Computed values

A Zr atom (in C7H11NZr; bonded to N and 5 C, and to 4 O of the surface) of the adsorbed product of the step O-H* + O-Zr(C5H5)(NMe2)2* → (O)2Zr(C5H5)(NMe2)* + HNMe2 (earlier: ZrCp(NMe2)3 binds at O-H and loses NMe2 as HNMe2) on hydroxylated m-HfO2(-111) with terminal and bridging OH coverages of 2.3 and 2.3 nm⁻² (coverage 0.76 per nm²) was studied in PBEsol ΔSCF on r²SCAN+rVV10 geometries (remark: its lab check passed, but had no case like this; its calibration, in a metal, may not carry over; the product may have lower forms; less sure for a transition metal in a compound), where its Zr 3d5/2 core-level binding energy (CLBE, from the surface's pre-adsorption vacuum level, aligned to one measured peak) equals 185.66 eV.
Vacancy-mediated Ir diffusion in hexagonal zirconium diboride (space group P6/mmm, no. 191) (on Zr's site, paired with a vacancy of Zr) was studied in r2SCAN, where its Bader atomic charge of iridium in the transition-state configuration equals -0.60 e, its μ(Ir) at the transition state equals 0 μ_B, its relaxation volume at the saddle point equals 0.8 Å3, its nearest iridium-boron distance at the transition state equals 2.23 Å and its nearest iridium-zirconium distance at the transition state equals 2.69 Å.
Within HSE06 on r²SCAN geometries, GaSb (F-43m) with Te on 6.25% of the Sb sites (1.1×10²¹ cm⁻³) (periodic array of neutral dopants, at the undoped r2SCAN+rVV10 lattice, no spin-orbit coupling) (remark: not checked against measurements) is found to have a VBM shift upon doping, with host-core alignment of -0.111 eV, an unfolded spectral weight of the valence band maximum of 98 %, a percentage contribution of tellurium to the valence band maximum (VBM) of 3.4 %, a shift of the conduction band minimum on doping, referenced to the host atomic cores of -0.157 eV, a spectral weight retained by the conduction band edge of 97 % and an atom-projected weight of Te at the conduction band edge E_C of 3.3 %.
Within a mean-field microkinetic model on RPBE//rev-vdW-DF2 (worse than guessing on published processes), thermal ALD of MoSi2 on Si-terminated hexagonal MoSi2(10-11) from Mo(N(CH3)2)4, then SiH3N(CH3)2 (doses: 10 Pa for 2 s then 100 Pa for 10 s, with 5 s purges) (remark: this model missed its lab check; growth from the precursor alone may be false; the model has no sink for the precursor's carbon, so any that stays limits growth; saturation is unsure, as dense layers rebuild the surface; no growth of MoSi2; that may be false, as this functional puts deposition too far uphill) is found to have a net Mo atom uptake per ALD cycle at 100 °C of 0.00 atoms/nm², a net Si atom uptake per ALD cycle at 100 °C of 0.00 atoms/nm², a net Mo atom uptake per ALD cycle at 200 °C of 0.00 atoms/nm², a net Si atom uptake per ALD cycle at 200 °C of 0.00 atoms/nm², a net Mo atom uptake per ALD cycle at 300 °C of 0.00 atoms/nm² and a net Si atom uptake per ALD cycle at 300 °C of 0.00 atoms/nm².
Within r²SCAN on HSE06 geometries, a substitutional F impurity at the O site complexed with a substitutional B impurity at the Si site in hafnon (hafnium silicate) (charge -1, spin 1/2, about Cs symmetry, nucleus: O with 1 Si at 1.65 Å and 2 Hf at 2.08 to 2.25 Å, 2.85 Å from the atom with the most spin, mean of 2 alike) (remark: this charge is never the stable one) is found to have a ¹⁷O quadrupole coupling constant of 2.79 MHz and an atomic spin population (Voronoi partitioning) of 0.051 electrons.
Within RPBE+D4, Zr solute at the Mo(110)∥BLG coincidence-lattice interface (one solute atom per 1.12 nm², matched at 16:22 surface cells, rotated by 6.2°, graphene strained by -0.1% and -2.6%) (remark: not checked against measurements; an idealized interface, with no sites tried inside the graphene; its dispersion energy is unsure; its electronic state is unsure) is found to have a min E_seg vs. substitutional solute in bulk Mo (E_seg < 0: segregation favored) of -1.24 eV.
the reaction TiCpCl3(g) + 1/2 Si2Cl6(g) + 7/2 H2(g) → TiSi(s) + CpH(g) + 6 HCl(g) was studied in RPBE//rev-vdW-DF2 (remark: this method missed its lab check, putting depositions too far uphill), where its ΔE_el for the reaction equals 4.92 eV, its Δ_rG at 200 °C, p_i = 1 bar for every gas equals 3.47 eV, its Δ_rG at 300 °C, p_i = 1 bar for every gas equals 3.16 eV and its Δ_rG at 400 °C, p_i = 1 bar for every gas equals 2.87 eV.
Within ωB97M-V//ωB97X-D3(BJ), gaseous Cr(C2H4)(CO)5 (name: pentacarbonyl(ethylene)chromium) is found to have a C 2p weight in the excess-electron MO of the fragmented anion of 40 %, a Cr 3d weight in the excess-electron MO of the fragmented anion of 30 %, an O 2p weight in the excess-electron MO of the fragmented anion of 19 %, a fraction of the fragmented anion's excess-electron orbital lying outside the occupied free-atom shells of 6 % and a √⟨r²⟩ for the orbital holding the added electron in the fragmented anion of 2.0 Å.
The recoil ejection of NH from the surface of β-Si3N4(0001) with 6.0 Si-H and 6.0 NH per nm² (kick along the outward normal to the group NH as a whole, which has 2 N-Si bonds to the surface and whose N lies 1.22 Å below the highest atom, 1.50 nm² cell at 0 K) was studied in r²SCAN molecular dynamics (remark: not checked against measurements), where its outward translational energy of desorbed NH (estimated, 11.21 eV recoil) equals 0.28 eV.
Within HSE06 on r²SCAN geometries, an O atom (bonded to 4 Zn at 1.92 to 2.12 Å) in amorphous oxide of In and Zn in the atomic ratio 1:3 (defect-free, quenched sample 7) (remark: such values missed their lab check; a learned potential made the glass) is found to have a C_Q (e²qQ/h) of ¹⁷O of 1.83 MHz.
One Xe atom in amorphous SiO2 of ordinary density, built by bond switching (at one cell's lowest site, centred 3.22 Å from the nearest atom of the undisturbed glass, closest contact Xe to O 3.28 Å, at rest) was studied in r²SCAN+rVV10 (remark: the glass is a bond-switching model), where its net Bader charge of the xenon atom equals 0.04 e, its largest atomic displacement u_max (glass atoms only) equals 0.07 Å and its ΔE_strain of the amorphous host equals 0.01 eV.
Within r²SCAN ΔSCF on r²SCAN+rVV10 geometries, a Cl atom (in Cl3Nb; bonded to Nb, and to Si of the surface; Cl-Nb 2.54 Å, Cl-surface Si 2.28 Å) of reacted NbCl5 (split into Cl3Nb (on Ni and Si), Cl (on Si) and Cl (on Ni and Si)) on clean (010)-oriented NiSi surface (Pnma convention, b shorter than a and c) (coverage 0.89 per nm²) (remark: its lab check passed, but had no case like this; the thin slab distorts; the surface is metastable, as it has a lower form; other products may be lower) is found to have a Cl 2p3/2 core-level binding energy (CLBE, Fermi-level reference, aligned to one measured peak) of 198.87 eV.
A substitutional N impurity at the C site complexed with a substitutional Mg impurity at the Si site in 4H-silicon carbide (4H polytype, charge +1, spin 1, on the hexagonal site of C and the quasi-cubic site of Si, about Cs symmetry, nucleus: Si with 4 C at 1.87 to 1.90 Å, 1.87 Å from the atom with the most spin, mean of 2 alike) was studied in r²SCAN on HSE06 geometries (remark: the isotropic part lacks core polarization), where its isotropic ²⁹Si hyperfine parameter A_iso equals 10.9 MHz and its anisotropic part b of the silicon-29 hyperfine interaction (where A∥ = a + 2b) equals -0.67 MHz.
Within HSE06, a substitutional Ru impurity at the In site in bixbyite indium oxide (space group Ia-3, no. 206) (charge +1, spin 1, on the In site with 6 O at a mean 2.18 Å, about Ci symmetry) is found to have a sum of In atomic spin populations of 0.04 electrons, a sum of O atomic spin populations of 0.33 electrons and a sum of Ru atomic spin populations of 1.63 electrons.
Within RPBE//r²SCAN+rVV10, the reaction SiH2Cl2(g) → SiH2Cl* + Cl* (dissociative adsorption) at two neighbouring rebonded atoms at a step's foot (bare Si and bare Si) on otherwise H-covered Si(001)-2×1 with rebonded SB steps (4.73 nm² cell) (remark: r2SCAN+rVV10 missed its lab check on barriers; a lower path may exist) is found to have a barrier height referenced to the adsorbed state of 0.04 eV, a transition state energy with respect to the isolated reactants of 0.22 eV, a reverse barrier of 2.16 eV and an energetic span of the reaction path (largest rise from any state to a later one) of 0.22 eV.
The etch step (*N)(*O)2Si(NH2) + HF(g) + NH3(g) → (*N)(*O)2SiF + NH3(g) + NH3(g) (HF replacing NH2, with NH3 as the proton's relay) on amorphous Si2N2O with 1.7 NH2, 3.4 OH and 3.4 NH per nm² (at the Si that starts bonded to O at 1.63, O at 1.64, N at 1.71 and N at 1.72 Å, whose 1.71 Å bond breaks, 1.18 nm² cell) was studied in r²SCAN+rVV10 (remark: one patch of a glass that a learned potential made; one site of one small amorphous model; the saddle covers only a later part of the step; the saddle may be that of another motion; the surface is metastable, as it has a lower form), where its ΔZPE (separated reactants → TS) equals 0.24 eV.